DFT results

InGaZnO₄ in a low-density amorphous state at 5.53 g/cm³, Ga atom (bonded to 4 O; 3.45 Å from the defect) at an O vacancy holding two H (charge 0; as two H on metals; the missing O was bonded to 2 In and 1 Zn; nearest metals In at 2.0 Å, Zn at 2.1 Å, In at 2.1 Å, Zn at 3.6 Å and Zn at 3.6 Å) by r2SCAN (remark: such values missed their lab check; a learned potential made the glass) → quadrupole coupling C_Q of ⁷¹Ga 17.5 MHz, field-gradient asymmetry η 0.68
amorphous In-Ga oxide (In:Ga = 1:1), Ga atom (bonded to 5 O; 2.51 Å from the defect) at interstitial H (charge -1; as a hydroxyl; nearest metals Ga at 2.5 Å, In at 2.6 Å, In at 2.8 Å, In at 2.9 Å and In at 3.0 Å) by LAK on r2SCAN geometries (remark: such values missed their lab check; a learned potential made the glass; metals trap two of the electrons, and in HSE06 such forms are almost never as stable as charge +1; includes a lasting rearrangement of the glass) → quadrupole coupling C_Q of ⁷¹Ga -16.2 MHz